First-principles data

* gaseous Bi(SH)3⁺, doublet, cation of: tris(sulfanyl)bismuth: ωB97X-D3(BJ) minimum Bi–S distance between central atom and ligand 2.433 Å, longest center-to-ligand Bi–S distance 2.560 Å, minimum bond angle θ(S–Bi–S) 67 °, maximum bond angle θ(S-Bi-S) 96 °